DFT results

| formula | symmetry | case | method | remark | result |
|---|---|---|---|---|---|
| Al5 Bi1 P2 Sb2 | R3m, no. 160 | - | r²SCAN | - | volume 26.1 Å³/atom |
| Sr3Sb2P | P-62m | - | TM | doubtful: the gap is so narrow that the bands may be crossed or inverted | calculated band gap 0.03 eV |
| As2 C2 F12 N2 Te4 | P2₁/c, no. 14 | - | HSE06+D3(BJ) | doubtful | mean electron effective mass 3.00 m_e |
| Mn1 Nd2 O4 | I4/mmm, no. 139 | with the lattice vectors of Nd₂CuO₄ | GGA-PBEsol | doubtful: the average over energy may be far from the value at the Fermi level itself, and can even change the other way | density of states within about 0.2 eV of the Fermi level 1.907 states/eV per atom |